First-principles data

Compound; Symmetry; Theory; Result
rubidium thallium bromide (RbTl₃Br₆); P2₁/c, No. 14; r2SCAN+rVV10; "average QTAIM atomic volume of Rb 28.6 Å³; average QTAIM atomic volume of Tl 28.2 Å³; average QTAIM atomic volume of Br 38.8 Å³"
rubidium bismuth fluoride (Rb₃BiF₇); Cm, No. 8; r2SCAN meta-GGA; "average QTAIM atomic volume of Rb 26.7 Å³; average QTAIM atomic volume of Bi 14.2 Å³; average QTAIM atomic volume of F 17.1 Å³"
Y₅Si₃H; P6₃/mcm, No. 193; r2SCAN meta-GGA; "average QTAIM atomic volume of Y 16.8 Å³; average QTAIM atomic volume of Si 33.1 Å³; average QTAIM atomic volume of H 11.1 Å³"
intermetallic Ba₃Ca₂Bi₄; C2/m, No. 12; r2SCAN+rVV10; "average QTAIM atomic volume of Ba 31.9 Å³; average QTAIM atomic volume of Ca 16.8 Å³; average QTAIM atomic volume of Bi 57.6 Å³"
intermetallic Pd₄Pt₄Cu; I4/mmm, No. 139; r2SCAN meta-GGA; "average QTAIM atomic volume of Pd 14.3 Å³; average QTAIM atomic volume of Pt 16.3 Å³; average QTAIM atomic volume of Cu 10.2 Å³"
strontium zinc silicide (SrZnSi); P6̄m2, No. 187; r2SCAN meta-GGA; "average QTAIM atomic volume of Sr 20.1 Å³; average QTAIM atomic volume of Zn 21.8 Å³; average QTAIM atomic volume of Si 29.9 Å³"
HfZr5N6; C2/m; r2SCAN meta-GGA; "average QTAIM atomic volume of Hf 10.9 Å³; average QTAIM atomic volume of Zr 11.5 Å³; average QTAIM atomic volume of N 12.5 Å³"
copper nickel oxide (Cu₂NiO₄); C2/c, No. 15; r2SCAN+U; "average QTAIM atomic volume of Cu 8.6 Å³; average QTAIM atomic volume of Ni 8.9 Å³; average QTAIM atomic volume of O 10.5 Å³"
calcium bismuth aluminum oxide (CaBi₂Al₂O₇); R32, No. 155; r2SCAN meta-GGA; "average QTAIM atomic volume of Ca 13.0 Å³; average QTAIM atomic volume of Al 3.5 Å³; average QTAIM atomic volume of Bi 23.1 Å³; average QTAIM atomic volume of O 17.3 Å³"
holmium silver sulfide (HoAgS₂); P4₁2₁2, No. 92; r2SCAN meta-GGA; "average QTAIM atomic volume of Ag 20.8 Å³; average QTAIM atomic volume of Ho 15.2 Å³; average QTAIM atomic volume of S 26.7 Å³"
bilayer calcium ruthenate; P2/c, No. 13; r2SCAN meta-GGA; "average QTAIM atomic volume of Ca 11.9 Å³; average QTAIM atomic volume of Ru 10.4 Å³; average QTAIM atomic volume of O 12.7 Å³"
CaLa2Cr2Ti2O12; C2; r2SCAN+U; "average QTAIM atomic volume of Ca 11.1 Å³; average QTAIM atomic volume of La 16.9 Å³; average QTAIM atomic volume of Cr 6.6 Å³; average QTAIM atomic volume of Ti 6.7 Å³; average QTAIM atomic volume of O 12.4 Å³"
SrScO(BO3); Pnma; r2SCAN meta-GGA; "average QTAIM atomic volume of Sr 16.1 Å³; average QTAIM atomic volume of Sc 8.7 Å³; average QTAIM atomic volume of B 1.6 Å³; average QTAIM atomic volume of O 15.3 Å³"
rubidium lithium uranium chloride (Rb₂LiUCl₆); Fm3̄m, No. 225; r2SCAN+U; "average QTAIM atomic volume of Rb 31.1 Å³; average QTAIM atomic volume of Li 3.7 Å³; average QTAIM atomic volume of U 21.0 Å³; average QTAIM atomic volume of Cl 34.7 Å³"
IrPd12Pt3; P4/mmm; r2SCAN meta-GGA; "average QTAIM atomic volume of Ir 16.3 Å³; average QTAIM atomic volume of Pd 14.3 Å³; average QTAIM atomic volume of Pt 16.9 Å³"
Sr₂B₅O₁₀H; P2₁/c, No. 14; r2SCAN meta-GGA; "average QTAIM atomic volume of Sr 16.9 Å³; average QTAIM atomic volume of H 3.4 Å³; average QTAIM atomic volume of B 1.4 Å³; average QTAIM atomic volume of O 14.8 Å³"
intermetallic VFe₂; I4/mmm, No. 139; r2SCAN meta-GGA; "average QTAIM atomic volume of V 10.4 Å³; average QTAIM atomic volume of Fe 13.2 Å³"
calcium palladium titanium oxide (CaPd₃Ti₄O₁₂); Im3̄, No. 204; r2SCAN meta-GGA; "average QTAIM atomic volume of Ca 10.8 Å³; average QTAIM atomic volume of Pd 13.9 Å³; average QTAIM atomic volume of Ti 6.8 Å³; average QTAIM atomic volume of O 10.9 Å³"
intermetallic Sc₃HfNi₄; I4/mmm, No. 139; r2SCAN meta-GGA; "average QTAIM atomic volume of Sc 10.8 Å³; average QTAIM atomic volume of Hf 14.5 Å³; average QTAIM atomic volume of Ni 19.6 Å³"
samarium oxyiodide; P4/nmm, No. 129; r2SCAN+rVV10; "average QTAIM atomic volume of Sm 16.8 Å³; average QTAIM atomic volume of O 12.8 Å³; average QTAIM atomic volume of I 44.2 Å³"
ScPSe; Pnma, No. 62; r2SCAN meta-GGA; "average QTAIM atomic volume of Sc 10.5 Å³; average QTAIM atomic volume of P 19.4 Å³; average QTAIM atomic volume of Se 25.3 Å³"
ruthenium aluminum silicide (Ru₃AlSi₂); P4/mmm, No. 123; r2SCAN meta-GGA; "average QTAIM atomic volume of Ru 17.2 Å³; average QTAIM atomic volume of Al 4.8 Å³; average QTAIM atomic volume of Si 9.5 Å³"
intermetallic Ir₂InGa₂; P4/mbm, No. 127; r2SCAN meta-GGA; "average QTAIM atomic volume of Ir 19.9 Å³; average QTAIM atomic volume of In 16.9 Å³; average QTAIM atomic volume of Ga 11.4 Å³"
intermetallic Ti₃NbRh₂; P4/mmm, No. 123; r2SCAN meta-GGA; "average QTAIM atomic volume of Ti 10.5 Å³; average QTAIM atomic volume of Nb 20.5 Å³; average QTAIM atomic volume of Rh 20.7 Å³"
intermetallic MoCr₂Pt₈; C2/m, No. 12; r2SCAN meta-GGA; "average QTAIM atomic volume of Mo 12.1 Å³; average QTAIM atomic volume of Cr 9.8 Å³; average QTAIM atomic volume of Pt 16.6 Å³"
zinc cobalt tungsten oxide (Zn₂CoWO₆); R3, No. 146; r2SCAN+U; "average QTAIM atomic volume of Zn 9.4 Å³; average QTAIM atomic volume of Co 9.1 Å³; average QTAIM atomic volume of W 8.6 Å³; average QTAIM atomic volume of O 11.8 Å³"
intermetallic Sr₄MgGa₂; R3̄m, No. 166; r2SCAN meta-GGA; "average QTAIM atomic volume of Sr 25.1 Å³; average QTAIM atomic volume of Mg 30.3 Å³; average QTAIM atomic volume of Ga 56.4 Å³"
rubidium potassium thallium fluoride (Rb₂KTlF₆); P2₁/c, No. 14; r2SCAN meta-GGA; "average QTAIM atomic volume of Rb 27.1 Å³; average QTAIM atomic volume of K 18.9 Å³; average QTAIM atomic volume of Tl 15.0 Å³; average QTAIM atomic volume of F 17.8 Å³"
CeAuAl; Pnma; r2SCAN meta-GGA; "average QTAIM atomic volume of Ce 21.7 Å³; average QTAIM atomic volume of Au 32.5 Å³; average QTAIM atomic volume of Al 13.1 Å³"
AgSnO₅P; C2/c, No. 15; r2SCAN meta-GGA; "average QTAIM atomic volume of Ag 18.4 Å³; average QTAIM atomic volume of Sn 9.8 Å³; average QTAIM atomic volume of P 2.8 Å³; average QTAIM atomic volume of O 13.7 Å³"
titanium vanadium selenide (Ti₂VSe₄); C2/m, No. 12; r2SCAN meta-GGA; "average QTAIM atomic volume of Ti 10.3 Å³; average QTAIM atomic volume of V 11.4 Å³; average QTAIM atomic volume of Se 26.9 Å³"
SrScB₂O₆; R3̄, No. 148; r2SCAN meta-GGA; "average QTAIM atomic volume of Sr 17.2 Å³; average QTAIM atomic volume of Sc 8.3 Å³; average QTAIM atomic volume of B 1.6 Å³; average QTAIM atomic volume of O 15.6 Å³"